Computed values

[r2SCAN+rVV10] hydroxylated α-cristobalite SiO2(101) (single silanols, 4.9 OH/nm²), reaction O-H* + Ti(C5Me5)(OMe)3 → O-Ti(C5Me5)(OMe)2* + MeOH (first ligand exchange), 1.63 nm² cell (remark: this method missed its lab check on barriers): activation energy from the adsorbed state = 0.30 eV, TS energy relative to isolated reactants = -1.02 eV, E(TS) − E(adsorbed products) = 0.64 eV, overall barrier for reaction and desorption, taken as the largest uphill energy difference from any earlier to any later state = 0.59 eV
[RPBE//r2SCAN+rVV10] H-saturated Si(100)-(2×1) dimer surface, one H per dimer atom, reaction Si-H* + VOCl3 → Si-VOCl2* + HCl (ligand exchange on a hydrogen-ended surface), 1.18 nm² cell (remark: not checked against measurements): activation energy from the adsorbed state = 1.64 eV, E_TS relative to separated reactants = 1.95 eV, reverse activation barrier measured from the adsorbed final state = 0.11 eV
[HSE06-D3(BJ)//r2SCAN+rVV10] β-Si3N4(0001) slab with 6.0 NH2 and 6.0 NH surface sites per nm², reaction N-SiH(NMe2)2* + N → N-Si(NMe2)2* + NH (hydrogen abstraction by a radical; following N-H* + SiH(NMe2)3 → N-SiH(NMe2)2* + HNMe2; the grafted Si is bonded to one NH of the surface), 1.50 nm² cell (remark: not checked against measurements): activation energy from the adsorbed state = 0.48 eV, TS energy relative to isolated reactants = 0.39 eV, E(TS) − E(adsorbed products) = 0.20 eV, overall barrier for reaction and desorption, taken as the largest uphill energy difference from any earlier to any later state = 0.50 eV
[RPBE//r2SCAN+rVV10] Ge(111) surface with each topmost Ge atom bonded to one H atom, etch step (*Ge)SiH(OH)2 → *GeH + Si(OH)2(g) (Si(OH)2 leaving), 1.25 nm² cell (remark: r2SCAN+rVV10 missed its lab check on barriers; the group first parts from its back bond): kinetic barrier = 1.90 eV, energy barrier for the reverse reaction, starting from an intermediate = 0.78 eV